Computed values

isolated Ne⁰–Zn⁰ atom pair, lowest electronic state found, the interaction energy over the bare nuclei's repulsion | scalar-relativistic r²SCAN (remark: not checked against measurements) | φ(r = 2.8 Å) 4.68e-05 | φ(r = 3 Å) 2.42e-05
self-trapped holes (a peroxide at charge +2) in amorphous In-Ga-Zn oxide (In:Ga:Zn = 1:3:6), on atoms within a few Å of an O site at the top of the valence band, originally bonded to Zn at 1.93 Å, Zn at 2.02 Å, Zn at 2.03 Å, Zn at 2.13 Å | HSE06 (relaxed in HSE06) (remark: a learned potential made the glass; not checked against measurements, and a related check on crystals missed; one site in one model) | (0/2+) transition level below the conduction band 1.68 eV | (0/2+) transition level above the valence band 0.99 eV
monoclinic ZrO2 (P21/c), H_i defect, charge 0, spin 1/2, about C1 symmetry, nucleus: O with 4 Zr at 2.15 to 2.24 Å, 2.2 Å from the atom with the most spin | PBEsol on HSE06 geometries (remark: this charge is never the stable one) | ¹⁷O Fermi contact term 0.60 MHz | ¹⁷O anisotropic HFCC A_aniso (A∥ = A_iso + 2A_aniso) -2.40 MHz | ¹⁷O quadrupole coupling constant -0.66 MHz | integrated spin magnetization in the atom's Voronoi volume 0.031 electrons
4H-SiC, Be_Si defect, on the hexagonal site of Si, net spin 1 μB at charge -1 and 0 μB at charge -2 | r2SCAN (remark: this method missed its lab check) | (2-/-) double acceptor level above the valence band 0.82 eV | (2-/-) double acceptor level below the conduction band 1.79 eV; vs observed: SiC (6H, P63mc): defect level above the valence band 600 meV (for Be, 300 to 1000 K, acceptor, second of two levels, Hall data); SiC (phase not stated): defect level above the valence band 0.42 eV (for Be, Hall mobility, acceptor, one of two levels of double acceptor, simplified analysis, Hall measurements)
initially bare Cu(111), after adsorbing 1.5 Br per nm², removal of one surface atom as Cu(g), 0.66 nm² cell | rev-vdW-DF2//r²SCAN+rVV10 (remark: not checked against measurements; an upper bound) | E_removal (easiest site found, any ligands from the surface) 4.16 eV
SnCl2 as a crystalline solid, chain structure, space group Pnma, 4 formula units per primitive cell | PBE0-D4//rev-vdW-DF2 (remark: the same calculation in rev-vdW-DF2 missed its lab check on differences between like compounds; melting and decomposition are ignored; the crystal's vibrations may need more k-points) | log10 VP (Pa, 25 °C) -9.8 | log10 VP (Pa, 250 °C) 0.4 | log10 VP (Pa, 300 °C) 1.6 | log10 VP (Pa, 350 °C) 2.6 | equilibrium sublimation temperature at p = 1 Torr 600 K
wurtzite Al0.67Sc0.33N with Be on 12.5% of the cation sites and compensating vacancies on 4.17% of the N sites, stress-free, one quasi-random Al26Sc16Be6N46 cell, single domain | LDA (remark: not checked against measurements) | stiffness coefficient C11 269 GPa | stiffness coefficient C12 147 GPa | stiffness coefficient C13 126 GPa | stiffness coefficient C33 161 GPa | stiffness coefficient C44 97 GPa
Si dangling bond (backed by three O) with added H near the interface of SiO2 on Si(001) (model 4), 3.3 Å into the amorphous SiO2 from interface 1 | HSE06 (remark: one site in one model; its depth differs with its charge; a lower structure may be missing; this method missed its lab check) | hydrogen binding energy referenced to the free atom for a Fermi level at the silicon valence band edge (positive when bound) 3.40 eV | binding energy relative to an isolated H atom with the Fermi level at Si midgap (positive = bound) 3.97 eV
the reaction Ru(CH2CHCHCH2)(PhEt)(g) + 8 CH3OH(g) → Ru(s) + 8 CO(g) + 12 CH4(g), PhEt: ethylbenzene | r²SCAN+rVV10//rev-vdW-DF2 (remark: this method missed its lab check, putting depositions too far uphill) | E_elec(products) − E_elec(reactants) -0.27 eV | reaction free energy at 200 °C with each gas at 1 bar -8.78 eV | reaction free energy at 300 °C with each gas at 1 bar -10.30 eV | reaction free energy at 400 °C with each gas at 1 bar -11.81 eV
wurtzite ZnO, Au_Zn defect, charge +1 | r2SCAN (remark: such values missed their lab check) | initial-state O 1s BE shift vs. the perfect crystal (avg. of 2 atoms, 2.0 Å from defect center) 0.90 eV | oxygen 1s initial-state core-level shift (CLS) in binding energy with respect to the pristine crystal, for the one atom with the lower value among 2 inequivalent types 2.1 Å from the center of the defect 1.21 eV | initial-state O 1s core-level binding energy shift relative to the pristine crystal for an atom 2.1 Å from the defect center (higher value of 2 inequivalent site types at that distance) 1.29 eV | initial-state O 1s BE shift vs. pristine bulk (one atom, 2.5 Å from defect center) -0.58 eV | initial-state O 1s BE shift vs. pristine bulk (one atom, 3.3 Å from defect center) 0.44 eV
diamond cubic Si (Fd-3m), nearest-neighbor Au_Si–Te_Si pair, net spin 2 μB at charge +1 and 1 μB at charge 0 | r²SCAN + one-dimensional multiphonon theory with HSE06 coupling (remark: the spin is unsure; the carrier changes its orbital on the way; a real capture probably passes through an excited state; from an extrapolated curve; such values missed their lab check badly, and real capture can be far faster) | direct non-radiative multiphonon capture cross-section for holes at 300 K, defect initially in charge state 0 6.7e-15 cm²
one Sb atom on free-standing pristine monolayer 1T-ZrS2, where it lands | r²SCAN+rVV10 (remark: the spin state depends on the k-mesh) | local magnetic moment on the Sb atom from Hirshfeld partitioning 0.01 μ_B | N↑ − N↓ 1 μ_B
amorphous InGaZnO_x (In/Ga/Zn molar ratio 1/1/2), O atom (neighbours Zn at 1.90 Å (which has 4 O), Zn at 1.93 Å (4 O), In at 2.14 Å (5 O)), defect-free, quenched sample 5 | r2SCAN (remark: not checked against measurements; a learned potential made the glass) | O 1s binding energy shift in the initial-state approximation, relative to the O mean in the pristine film -0.75 eV
an O vacancy with added F near the interface of amorphous SiO2 on amorphous InGaZnO4 (model 2), 2.3 Å into the amorphous InGaZnO4 from interface 1 | HISS (remark: one site in one model; shallow levels aren't counted) | Fermi-level-independent charge state in the band gap of amorphous InGaZnO4 1 e
rock salt MgO, Ce_Mg defect, charge +2 | r2SCAN | shortest Ce–O distance around Ce (×6) 2.19 Å | stretching force constant between cerium and each of its 6 nearest oxygen atoms 8.8 eV/Å²
amorphous InGaZnO_x (In/Ga/Zn molar ratio 4/2/3), 10 O atoms (those within 4 Å of the defect) at an O vacancy (charge +2; the missing O was bonded to 2 In and 2 Zn; nearest metals In at 2.2 Å, Zn at 2.3 Å, Zn at 2.4 Å, In at 2.5 Å and In at 3.4 Å) | r2SCAN (remark: not checked against measurements; a learned potential made the glass; without the cell's charged background, about 0.2 eV higher per unit of positive charge) | average initial-state O 1s core-level binding energy shift relative to the same atoms in the defect-free structure 0.34 eV